1. amorphous oxide of Ga and Zn in the atomic ratio 2:1, Ga atom (bonded to 4 O; 3.98 Å from the defect) at interstitial H (charge +1; as a hydroxyl; nearest metals Ga at 2.4 Å, Zn at 2.5 Å, Ga at 2.5 Å, Ga at 2.6 Å and Zn at 3.3 Å): HSE06 on r2SCAN geometries (remark: such values missed their lab check; a learned potential made the glass) C_Q (e²qQ/h) of ⁷¹Ga -15.7 MHz
2. amorphous oxide of In and Ga in the atomic ratio 1:1, Ga atom (bonded to 5 O; 3.22 Å from the defect) at interstitial H (charge +1; as a hydroxyl; nearest metals Ga at 2.5 Å, In at 2.6 Å, Ga at 2.6 Å, Ga at 2.7 Å and In at 2.8 Å): r²SCAN (remark: such values missed their lab check; a learned potential made the glass; includes a lasting rearrangement of the glass) C_Q (e²qQ/h) of ⁷¹Ga -17.8 MHz, electric field gradient asymmetry parameter 0.68
3. amorphous In-Ga-Zn-O (In:Ga:Zn = 1:2:1), Ga atom (neighbours O at 1.89, 1.95, 1.99 and 2.00 Å; H at 1.61 Å; nearest metal Zn at 3.04 Å; 1.61 Å from the defect) at interstitial H (charge -1; as H on metal; nearest metals Ga at 1.6 Å, Ga at 2.7 Å, Zn at 2.7 Å, Zn at 3.0 Å and Zn at 3.3 Å): HSE06 on r2SCAN geometries (remark: such values missed their lab check; a learned potential made the glass; usually not the lowest form at this charge) C_Q (e²qQ/h) of ⁷¹Ga -22.6 MHz, electric field gradient asymmetry parameter 0.31
4. amorphous Ga-Zn oxide (Ga:Zn = 1:1), Ga atom (bonded to 4 O; 3.38 Å from the defect) at interstitial H (charge -1; as H on metal; nearest metals Ga at 1.6 Å, Zn at 2.1 Å, Ga at 2.9 Å, Zn at 3.0 Å and Zn at 3.3 Å): HSE06 on r2SCAN geometries (remark: such values missed their lab check; a learned potential made the glass; usually not the lowest form at this charge) C_Q (e²qQ/h) of ⁷¹Ga 22.0 MHz
5. amorphous In-Ga-Zn oxide (In:Ga:Zn = 1:4:1), Ga atom (with a share of the trapped electrons; neighbours O at 1.85, 1.91 and 1.92 Å; nearest metal Ga at 2.37 Å; 1.66 Å from the defect) at an O vacancy holding one H (charge -1; as H on metal; the missing O was bonded to 3 Ga; nearest metals Ga at 1.7 Å, Ga at 1.7 Å, Ga at 1.7 Å, Ga at 3.5 Å and Ga at 3.7 Å): r²SCAN (remark: such values missed their lab check; a learned potential made the glass; metals trap two of the electrons, and in HSE06 such forms are almost never as stable as charge +1; the sign means little, as η is near 1) C_Q (e²qQ/h) of ⁷¹Ga -18.6 MHz, electric field gradient asymmetry parameter 0.91
6. Ga₂O₃ (amorphous), Ga atom (with a share of the trapped electrons; neighbours O at 1.90, 1.90 and 1.91 Å; nearest metal Ga at 2.41 Å; 1.65 Å from the defect) at an O vacancy holding one H (charge -1; as H on metal; the missing O was bonded to 3 Ga; nearest metals Ga at 1.7 Å, Ga at 1.7 Å, Ga at 2.0 Å, Ga at 3.3 Å and Ga at 3.3 Å): r²SCAN (remark: such values missed their lab check; a learned potential made the glass; metals trap two of the electrons) C_Q (e²qQ/h) of ⁷¹Ga -26.4 MHz, electric field gradient asymmetry parameter 0.66
7. amorphous oxide of Ga and Zn in the atomic ratio 5:1, Ga atom (with a share of the trapped electrons; neighbours O at 1.86, 1.93 and 1.94 Å; nearest metal Ga at 2.51 Å; 2.6 Å from the defect) at interstitial H (charge -1; as a hydroxyl; nearest metals Zn at 2.5 Å, Ga at 2.5 Å, Ga at 2.5 Å, Ga at 2.6 Å and Ga at 2.8 Å): r²SCAN (remark: such values missed their lab check; a learned potential made the glass; metals trap two of the electrons; includes a lasting rearrangement of the glass; the sign means little, as η is near 1) C_Q (e²qQ/h) of ⁷¹Ga -20.4 MHz, electric field gradient asymmetry parameter 0.94
8. amorphous In-Ga-Zn-O (In:Ga:Zn = 3:2:1), Ga atom (bonded to 4 O; 3.54 Å from the defect) at interstitial H (charge -1; as H on metal; nearest metals In at 1.8 Å, Zn at 2.1 Å, Ga at 2.7 Å, Zn at 3.1 Å and Ga at 3.5 Å): r²SCAN (remark: such values missed their lab check; a learned potential made the glass; usually not the lowest form at this charge) C_Q (e²qQ/h) of ⁷¹Ga 19.9 MHz, electric field gradient asymmetry parameter 0.35
9. amorphous In-Ga oxide (In:Ga = 1:2), Ga atom (bonded to 4 O; 3.50 Å from the defect) (the higher in coupling of 2 such) at an O vacancy holding two H (charge +2; as one H on metal and a hydroxyl; the missing O was bonded to 2 In and 1 Ga; nearest metals Ga at 1.9 Å, In at 2.7 Å, Ga at 3.0 Å, Ga at 3.2 Å and In at 3.4 Å): LAK on r2SCAN geometries (remark: such values missed their lab check; a learned potential made the glass) C_Q (e²qQ/h) of ⁷¹Ga 18.0 MHz
10. amorphous oxide of In and Ga in the atomic ratio 2:1, Ga atom (bonded to 4 O; to 5 O without the defect; 3.01 Å from the defect) at an O vacancy holding two H (charge +2; as one H on metal and a hydroxyl; the missing O was bonded to 2 In and 2 Ga; nearest metals Ga at 1.9 Å, In at 2.2 Å, In at 2.3 Å, Ga at 3.3 Å and Ga at 3.5 Å): LAK on r2SCAN geometries (remark: such values missed their lab check; a learned potential made the glass) C_Q (e²qQ/h) of ⁷¹Ga -14.7 MHz
11. amorphous oxide of In and Ga in the atomic ratio 1:5, Ga atom (bonded to 5 O; 2.21 Å from the defect) at an O vacancy (charge 0; the missing O was bonded to 3 Ga; nearest metals Ga at 1.4 Å, Ga at 1.8 Å, Ga at 2.2 Å, Ga at 3.4 Å and Ga at 3.4 Å): r²SCAN (remark: such values missed their lab check; a learned potential made the glass) C_Q (e²qQ/h) of ⁷¹Ga -25.3 MHz, electric field gradient asymmetry parameter 0.45
12. amorphous In-Ga-Zn-O (In:Ga:Zn = 1:3:2), Ga atom (bonded to 4 O; 2.61 Å from the defect) at interstitial H (charge -1; as H on metal; nearest metals Ga at 1.8 Å, In at 2.1 Å, Ga at 2.5 Å, Zn at 2.6 Å and Ga at 2.6 Å): HSE06 on r2SCAN geometries (remark: such values missed their lab check; a learned potential made the glass; usually not the lowest form at this charge; the sign means little, as η is near 1) C_Q (e²qQ/h) of ⁷¹Ga 13.1 MHz
13. amorphous oxide of Ga and Zn in the atomic ratio 1:2, Ga atom (bonded to 4 O; 1.76 Å from the defect) at an O vacancy (charge +2; the missing O was bonded to 1 Ga and 3 Zn; nearest metals Ga at 1.8 Å, Zn at 2.2 Å, Zn at 2.3 Å, Zn at 2.3 Å and Zn at 3.1 Å): HSE06 on r2SCAN geometries (remark: such values missed their lab check; a learned potential made the glass) C_Q (e²qQ/h) of ⁷¹Ga 23.3 MHz
14. amorphous In-Ga-Zn-O (In:Ga:Zn = 2:3:1), Ga atom (bonded to 4 O; 2.86 Å from the defect) at an O vacancy holding one H (charge -1; as H on metal; the missing O was bonded to 2 In and 2 Ga; nearest metals In at 1.6 Å, In at 2.1 Å, Ga at 2.2 Å, Ga at 2.3 Å and Zn at 3.4 Å): LAK on r2SCAN geometries (remark: such values missed their lab check; a learned potential made the glass; metals trap two of the electrons, and in HSE06 such forms are almost never as stable as charge +1; the sign means little, as η is near 1) C_Q (e²qQ/h) of ⁷¹Ga -14.9 MHz
15. amorphous In-Ga-Zn-O (In:Ga:Zn = 1:1:2), Ga atom (bonded to 4 O at 1.80 to 1.89 Å) (the 2nd highest in coupling of 3 such), quenched structure 8, no defects: r2SCAN with semicore states (remark: such values missed their lab check; a learned potential made the glass) C_Q (e²qQ/h) of ⁷¹Ga -9.8 MHz
16. amorphous In-Ga-Zn-O (In:Ga:Zn = 3:1:2), Ga atom (bonded to 4 O; 3.95 Å from the defect) at an O vacancy holding two H (charge +2; as one H on metal and a hydroxyl; the missing O was bonded to 1 In and 2 Zn; nearest metals Zn at 1.9 Å, Zn at 2.0 Å, In at 2.1 Å, In at 3.3 Å and Ga at 3.4 Å): r²SCAN (remark: such values missed their lab check; a learned potential made the glass) C_Q (e²qQ/h) of ⁷¹Ga 14.4 MHz, electric field gradient asymmetry parameter 0.88
17. amorphous Ga-Zn oxide (Ga:Zn = 1:5), Ga atom (bonded to 5 O at 1.87 to 2.30 Å), defect-free, quenched sample 7: LAK on r2SCAN geometries (remark: such values missed their lab check; a learned potential made the glass; the sign means little, as η is near 1) C_Q (e²qQ/h) of ⁷¹Ga -15.0 MHz